Compound & Case & Method & Remark & Result \\
\hline
surface reaction N$_2$H$_4$* → NH$_2$NH* + H* on the (0001) face of ruthenium at an initial methylcyclopentadienyl (MeCp) coverage of 1.9 nm⁻² & 1.59 nm² cell & harmonic transition-state theory on optB88-vdW//rev-vdW-DF2 & the same calculation in rev-vdW-DF2 missed its lab check on clean surfaces' barriers & log10 of the forward rate constant in s⁻¹ (200 °C) 7.0; log10 of the forward rate constant in s⁻¹ (300 °C) 8.0; log10 of the forward rate constant in s⁻¹ (400 °C) 8.7; log10 of the backward rate constant in s⁻¹ (300 °C, per site at unit coverages) 0.8 \\
GaN & defect pair of P substituting for N and As substituting for N, charge +1, C1 symmetry, local vibrational mode: the highest of 3, in a phonon gap & r2SCAN & - & share of the mode's kinetic energy (on the defect's P) 0.76; share of the mode's kinetic energy (on a Ga 2.21 Å from the defect's P) 0.09; share of the mode's kinetic energy (on a Ga 2.22 Å from the defect's P) 0.09; angle of the motion from the c axis (for the defect's P) 36 degrees \\
an N dangling bond (backed by two Si) near the interface of Si3N4 on the polar faces of Al0.25Ga0.75N & 2.4 Å into the amorphous Si3N4 from interface 2, the N face, (000-1), of Al0.25Ga0.75N against Si3N4, total charge 0, reaction: N-H + H′2 → N-H′ + HH′ & r2SCAN+rVV10 & one path at one site in one model; an end point may not be fully relaxed; not checked against measurements & energy of the initial state relative to the neutral passivated site alone and H2 in the gas 0.24 eV \\
ZrO$_2$ (monoclinic, P21/c) with Al on 12.5% of the cation sites, charge-balancing vacancies on 3.12% of the O sites and the dopants occupying adjacent cation planes in turn, normal to the polar phase's a axis & stress-free, Zr28Al4O62 cell & r2SCAN+rVV10 & not checked against measurements; the polar phase is strongly distorted & energy relative to the polar Pca21 phase -46.2 meV per formula unit \\